Q: What does r²SCAN give for Na2Ni2C12O12·2H2O in P21/c?
A: The modulus of rigidity (G) is 25 GPa and the Young's modulus of elasticity is 64 GPa.